Nb4AlSnC2 (P-6m2) by DFT (r2SCAN) → ρλ product along the least favorable axis 54.8 ×10⁻¹⁶ Ω m²
Fe13Pt3 (Amm2, No. 38) by DFT (r2SCAN) → ρλ product along the least favorable axis 14.0 ×10⁻¹⁶ Ω m², spin polarization of the current 85 %
Mg3Au2Ge (P4/mmm, No. 123) by DFT (r2SCAN) → ρλ product along the least favorable axis 10.4 ×10⁻¹⁶ Ω m²
Zr2PtN (Cmcm, No. 63) by DFT (r2SCAN) → ρλ product along the least favorable axis 19.4 ×10⁻¹⁶ Ω m²
La2Pd5Si2 (P4/mmm) by DFT (r2SCAN) → ρλ product along the least favorable axis 21.7 ×10⁻¹⁶ Ω m²
SrCaGe3 (Cmcm) by DFT (r2SCAN) → ρλ product along the least favorable axis 46.8 ×10⁻¹⁶ Ω m²
Tl4VSe4 (I-42m, No. 121) by r2SCAN+rVV10 → ρλ product along the least favorable axis 154 ×10⁻¹⁶ Ω m², spin polarization of the current 100 %
Co2Pd5Pt4 (P2/m, No. 10) by DFT (r2SCAN) → ρλ product along the least favorable axis 17.2 ×10⁻¹⁶ Ω m², spin polarization of the current 28 %
Sc2CH2 (P-3m1, No. 164) by DFT (r2SCAN) → ρλ product along the least favorable axis 64.9 ×10⁻¹⁶ Ω m²
Hf2Zr3N4 (P-3m1, No. 164) by DFT (r2SCAN) → ρλ product along the least favorable axis 16.3 ×10⁻¹⁶ Ω m²
Ca2Rh3CuSn4 (P-4m2, No. 115) by DFT (r2SCAN) → ρλ product along the least favorable axis 28.7 ×10⁻¹⁶ Ω m²
LaY2Pt (Pnma, No. 62) by DFT (r2SCAN) → ρλ product along the least favorable axis 52.7 ×10⁻¹⁶ Ω m², spin polarization of the current 3 %